* CdMg2O4Zn [Cm, #8]: GGA-PBE lattice constant a 12.23 Å, lattice constant b 3.380 Å, lattice constant c 5.846 Å, density 4.527 g/cm³, mean distance to the nearest neighbour 2.016 Å, β of the conventional cell 118.2 °
* BiNiSc [F-43m, #216], at the lattice parameters of ScNiSb: MACE-MPA-0 (machine-learned potential) lowest optical phonon at the zone centre (negative if imaginary) 191.5 cm⁻¹
* GeSi2 [Cm, #8]: GGA-PBE calculated band gap 0.45 eV
* SSeZn2 [P-4m2, #115], (110) biaxial strain, ε = +0.75%: PBE+D3(BJ) volume 21.1 Å³/atom
* rock-salt CTa: GGA-PBEsol formation energy -0.69 eV/atom; vs experiment: formation enthalpy -142.7 kJ/mol, or -0.73936 eV/atom (298.15 K)
* CrMoN2 [P-3m1, #164], +1.5% axial strain in the [1-100] direction: GGA-PBEsol density of states within about 0.2 eV of the Fermi level 0.664 states/eV per atom, mean Fermi velocity 4.416 10⁵ m/s, energy relative to the unstrained cell 3.188 meV/atom, uniaxial stress, positive in tension 7.624 GPa
* SnSiO4 [F-43m]: SevenNet-l3i5 (machine-learned potential) shear modulus (Hill average) 21.03 GPa, Young's modulus (Hill average) 58.89 GPa, elastic constant C11 112.9 GPa, elastic constant C12 91.06 GPa, elastic constant C44 32.56 GPa
* Mg6NPZn2 [P4/mmm, #123], at the lattice parameters of Mg6Zn2BN: PET-OMat-S (machine-learned potential) elastic constant C44 23.63 GPa
* W2MoSi6 [C2/m], +1.5% uniaxial strain along [100]: PET-OMat-S (machine-learned potential) energy relative to the unstrained cell 3.881 meV/atom, uniaxial stress, positive in tension 6.008 GPa
* Na2SeO [P-6m2]: GGA-PBE density 2.958 g/cm³, mean distance to the nearest neighbour 2.392 Å, lattice constant a 4.303 Å, lattice constant c 9.870 Å, mean distance from the Na site to its 6 nearest neighbours 2.786 Å
* HfO4Ti [Pmmm, #47]: DFT-LDA calculated band gap 1.78 eV; vs experiment: HfO4Ti (orthorhombic, Pbcn): optical gap 3.42 eV (film, annealed, indirect allowed transition, XPS Hf:Ti 0.38:0.62, optical absorption)
* MgSe2Zn [R3m, #160]: revPBE mean electron effective mass 0.14 m_e